First-principles data

Zr2Ti2C3 [C2/m] was studied in r²SCAN, where its elongation of the equilibrium morphology equals 1.01, its equilibrium morphology flatness equals 1.07, its percentage area of the main crystallographic form in the equilibrium habit equals 61 %, its weighted surface energy γ̄ (Wulff shape) equals 1.966 J m-2, its energy of formation for a particle 5 nanometres in size equals -0.691 eV atom⁻¹ and its sphericity Ψ of the equilibrium particle shape equals 0.84.
Within the study of adsorption in the RPA (on RPBE's orbitals and structures), the (001) surface of DyPd5Ge [P4/mmm] is found to have a RPA energy of H at the top site relative to its most stable non-top site of 0.28 eV.
Within r²SCAN, Pd6CuZn2 [P42/mnm] is found to have a mass density of 10.86 g/cm3, an energy above the lowest-energy combination of other phases of -2 meV per atom, a cohesive energy of 3.85 eV atom⁻¹ and a Fermi-level density of states of 0.21 per eV per atom.
Within r²SCAN, the (10-10) surface of MoAlGe [P3212] is found to have a specific surface energy of 2.0 J m-2.
LiScO2 [I41/amd] was studied in r2SCAN+rVV10, where its G-modulus equals 90 GPa and its Young's modulus of elasticity equals 220 GPa.
Sn3F8 [P21/c] was studied in HSE06, where its calculated smallest direct band-gap energy Eg,dir equals 4.65 eV and its calculated energy gap including spin-orbit interaction equals 4.49 eV.
Pb3TiO5 [P21/m] was studied in HSE06, where its volume per atom equals 17 A^3/atom.
Within r2SCAN+rVV10, Cs2RuO4 [Pnma] is found to have an E_form of -1.5 eV atom⁻¹.